Computed values

crystal & space group & theory & V/N [Å³/atom] \\
\hline
MgPtMoO6 & P-1 & r²SCAN & 11 \\